formula & symmetry & functional & mixing enthalpy with respect to Fm-3m RbH and Fm-3m KH [meV per atom] \\
\hline
KRbH2 & P4/mmm & GGA-PBE & 8.801 \\